Computed values

Mg₂HfZr₂ [I4/mmm]; r²SCAN; volume per atom: 22.6 Å3/atom
Sr₂CaIrO₆ [P2₁/c]; r²SCAN; formation energy per atom: -2.38 eV atom⁻¹
rhombohedral As₂Te₃, Mnᵢ center; the study of a defect (r²SCAN+rVV10, against HSE06's band edges); midgap interstitial formation energy E_form relative to the elemental phase: -0.36 eV
Ca₂Ag₃In₅ [Cmc2₁]; r²SCAN; rigidity modulus: 18 GPa; modulus of elasticity: 48 GPa
Ga₂GeTe [I-42d]; HSE; computed direct band gap: 1.03 eV
Ca₃Bi₂O [Cmcm]; r²SCAN; D_calc: 5.73 g cm⁻³; energy above the convex hull of competing phases: 33 meV per atom; crystal binding energy relative to isolated atoms: 3.95 eV atom⁻¹; density of states at the Fermi energy: 0.13 per eV per atom
Pb2UTeO8 [P21/c]; HSE; computed direct band gap: 3.43 eV
ZrSe₅ [Cmcm]; rev-vdW-DF2; D_calc: 5.13 g cm⁻³; energy above the convex hull of competing phases: 20 meV per atom; density of states at the Fermi energy: 0.01 per eV per atom
(001) ZrSe₃ surface [P2₁/m]; the study of adsorption in HSE06+D4 (starting from r²SCAN+rVV10's structures) (remark: at this coverage); hydrogen adsorption energy E_ads at the HSE06-D4 level: 0.80 eV
LaPd2Al10 [Fmmm]; r²SCAN; D_calc: 4.63 g cm⁻³; energy above the convex hull of competing phases: 60 meV per atom; crystal binding energy relative to isolated atoms: 4.13 eV atom⁻¹; density of states at the Fermi energy: 0.36 per eV per atom
Ni₃Zn [I4/mmm]; r²SCAN; lowest formation energy of an A_B + B_A antisite defect pair: 0.11 eV
In4SbS3 [I4/mmm], neutral In vacancy, In-rich; r²SCAN+rVV10; formation energy E_f: 0.09 eV
Pb₃O₂Br₂ [Pnma]; HSE; computed direct band gap: 3.24 eV
NaAg5In7 [Imm2]; r²SCAN; bulk modulus B_0: 59 GPa
FeCo3Ga4 [P4/mmm], (104) surface; r²SCAN; γ_surf: 1.48 J/m^2
(11-20) Sr₃Pt₂ surface [R-3]; r²SCAN+rVV10; γ_surf: 0.75 J/m^2